First-principles data

monoclinic Ta10W [C2/m] / r2SCAN meta-GGA / R at λ = 450 nm 43 % / R at λ = 550 nm 40 % / R at λ = 633 nm 46 % / R at λ = 650 nm 51 %
hexagonal LaFeNi4 [P-6m2] / r2SCAN meta-GGA / ρλ product along the least favorable axis 16.3 ×10⁻¹⁶ Ω m² / degree of spin polarization of the current 27 %
orthorhombic SrLa4As5 [Immm] / r2SCAN+rVV10 / elastic modulus c11 103 GPa / elastic modulus c12 28.0 GPa / elastic modulus c13 62.1 GPa / elastic modulus c22 138 GPa / elastic modulus c23 28.3 GPa / elastic modulus c33 101 GPa
monoclinic AuSbO3 [C2/m] / r2SCAN meta-GGA / shortest Sb–O distance 1.96 Å / shortest Au–O distance 2.05 Å
AgMnP2S6 [C2] / r2SCAN+rVV10 / mean Bader atomic volume of silver 17.8 Å3 / mean Bader atomic volume of manganese 10.7 Å3 / mean Bader atomic volume of phosphorus 10.7 Å3 / mean Bader atomic volume of sulfur 26.0 Å3
hexagonal Rh7B3 [P6_3mc] / r2SCAN meta-GGA / Fermi-level DOS projected onto Rh 4d orbitals (per eV per Rh atom) 1.28 / Fermi-level DOS projected onto B 2p orbitals (per eV per B atom) 0.099
Mo8Ga40C [R-3] / r2SCAN meta-GGA / mean Bader atomic volume of molybdenum 16.5 Å3 / mean Bader atomic volume of gallium 17.4 Å3 / mean Bader atomic volume of carbon 14.9 Å3
tetragonal PdCu4Al2 [I4/mmm] / r2SCAN meta-GGA / elastic modulus c11 172 GPa / elastic modulus c12 156 GPa / elastic modulus c13 141 GPa / elastic modulus c33 198 GPa / elastic modulus c44 96.9 GPa / elastic modulus c66 111 GPa
PbUHfS6 [P-31c] / r2SCAN+rVV10 / convex hull distance ΔE_hull 97 meV per atom / E_coh per atom 5.09 eV per atom / mass per unit volume 5.92 g cm⁻³ / heat of formation with spin-orbit effects included -1.274 eV per atom
rhombohedral Y8AsP3Se4 [R-3m] / r2SCAN meta-GGA / 4d orbital population per Y atom (occupied states) 2.0 / 4s orbital population per As atom (occupied states) 1.5 / occupied As 4s band center relative to the Fermi level -11.51 eV / 4p orbital population per As atom (occupied states) 3.9 / occupied As 4p band center relative to the Fermi level -3.29 eV / 3p orbital population per P atom (occupied states) 4.0
rhombohedral SrAgAuZn [R3m] / r2SCAN meta-GGA / ρλ product along the least favorable axis 27.5 ×10⁻¹⁶ Ω m²
rhombohedral AgTe2Se [R3m] / r2SCAN+rVV10 / width of the hyperbolic region 0.00 eV / absorptive part ε_2 of the interband dielectric function averaged from 800 to 2500 nm 58
hexagonal Sr5InGa5 [P-6m2] / r2SCAN meta-GGA / plasma frequency 2.56 eV / root-mean-square Fermi velocity 3.45 ×10⁵ m/s / bulk resistivity × electron mean free path 29.3 ×10⁻¹⁶ Ω m² / ω_p,min 2.44 eV / Drude plasma energy (maximum over directions) 2.78 eV / ρλ along the most favorable axis 26.4 ×10⁻¹⁶ Ω m²
Na2Al2O(BO3)2 [Cc] / r2SCAN meta-GGA / convex hull distance ΔE_hull 7 meV per atom / E_coh per atom 5.98 eV per atom / mass per unit volume 2.59 g cm⁻³; vs experiment: Na2Al2O(BO3)2 (trigonal, P-31c): density 2.532 g/cm³ (powder, calculated from X-ray cell, X-ray Rietveld refinement)
monoclinic CsRb2Pa3S8 [Cm] / HSE06 hybrid DFT / calculated E_g (direct) 0.83 eV
cubic Cs2PdCl6 [Fm-3m] / r2SCAN+rVV10 / atomic volume 28.8 Å^3/atom